DFT results

Sn_Ga-H complex near the a-Al2O3/a-InGa3Zn2O8 interface, 6.3 Å into the amorphous InGa3Zn2O8 from interface 1
functional: r2SCAN
remark: one site in one model; one charge is only metastable; includes a wider rearrangement of the stack; its depth differs with its charge; the same calculation in HSE06 missed its lab check
+2/+1 trap level above the valence band edge of amorphous InGa3Zn2O8: 3.64 eV

interstitial H near the a-HfO2/a-InGa3Zn2O8 interface, 0.2 Å into the amorphous InGa3Zn2O8 from interface 1, bonded to 1 O at charge +1, bonded to 1 Hf + 1 Zn at charge -1
functional: HSE06
remark: one site in one model; one charge is only metastable; this method missed its lab check
+1/0 trap level above the valence band edge of amorphous InGa3Zn2O8: 5.95 eV
trap depth below the conduction band of amorphous InGa3Zn2O8, +1/0 transition: -3.09 eV
+1/0 trap level above the valence band edge of amorphous HfO2: 5.39 eV
trap depth below the conduction band of amorphous HfO2, +1/0 transition: 0.16 eV
+1/-1 trap level above the valence band edge of amorphous InGa3Zn2O8: 4.07 eV
trap depth below the conduction band of amorphous InGa3Zn2O8, +1/-1 transition: -1.21 eV